DFT results

r2SCAN meta-GGA predicts that LaScPd5Si2 (space group P4/mmm) has an interband imaginary permittivity ε″ at 0.5 eV of 40, an interband imaginary permittivity ε″ at 0.75 eV of 46, an interband imaginary permittivity ε″ at 1 eV of 39, an interband imaginary permittivity ε″ at 1.25 eV of 32, an interband imaginary permittivity ε″ at 1.5 eV of 26 and an interband imaginary permittivity ε″ at 2 eV of 26.

r2SCAN meta-GGA gives Rh6PtCu (space group No. 12) an interband imaginary permittivity ε″ at 3 eV of 15 and an interband imaginary permittivity ε″ at 5 eV of 4.1.

r2SCAN meta-GGA gives CaCu4Si2 (space group No. 140) an interband imaginary permittivity ε″ at 0.5 eV of 35, an interband imaginary permittivity ε″ at 0.75 eV of 23, an interband imaginary permittivity ε″ at 1 eV of 17, an interband imaginary permittivity ε″ at 1.25 eV of 11, an interband imaginary permittivity ε″ at 1.5 eV of 11 and an interband imaginary permittivity ε″ at 2 eV of 11.

r2SCAN+rVV10 gives TiTaSe4 (space group No. 10) an interband imaginary permittivity ε″ at 3 eV of 4.0 and an interband imaginary permittivity ε″ at 5 eV of 8.7.